Computed values

* FrWF$_6$ (C2/c): r2SCAN+U splitting between the top valence band and the next same-spin band 0.00 eV
* KCrP$_2$Se$_7$ (C2): r2SCAN+rVV10 hull distance 5 meV atom⁻¹, E$_{coh}$ per atom 3.30 eV atom⁻¹, volumetric mass density 3.95 g/cc
* Hf$_2$Ti$_3$P$_2$ (C2/m): r2SCAN meta-GGA avg. Bader vol. (Hf) 17.2 Å³, avg. Bader vol. (Ti) 13.0 Å³, avg. Bader vol. (P) 21.1 Å³
* Mg$_5$Sn$_6$ (C2/m): r2SCAN meta-GGA L* 85, a* 4, CIE 1976 b* coordinate -4, C*$_{ab}$ 5
* Ti$_2$NiPdCu$_2$Al$_2$ (P-4m2): r2SCAN meta-GGA size of the Ni NMR quadrupolar coupling C$_Q$ 0.932 MHz, highest zero-field quadrupole resonance frequency of the Ni nuclei 0.466 MHz, V$_{zz}$ at the Pd nucleus -0.32 ×10²¹ V/m², η of the EFG at Pd 0.00, size of the Pd NMR quadrupolar coupling C$_Q$ 5.10 MHz, highest zero-field quadrupole resonance frequency of the Pd nuclei 1.53 MHz
* LaRhPtP2 (P4/nmm): r2SCAN meta-GGA plasma energy 3.28 eV, rms electron group velocity at E$_F$ 4.34 ×10⁵ m/s, ρλ 23.1 ×10⁻¹⁶ Ω m², lowest Drude plasma frequency 2.60 eV, maximum plasma energy ħω_p 3.57 eV, product of bulk resistivity and mean free path (ρ$_{0λ}$) along the optimal axis 19.1 ×10⁻¹⁶ Ω m²
* Ce$_2$Ir$_5$B$_4$ (Fmmm): r2SCAN meta-GGA Fermi-level DOS including spin-orbit effects 0.50 per eV per atom
* CsTlGeOS$_2$ (C2/m): r2SCAN+rVV10 splitting of the top two valence bands 0.03 eV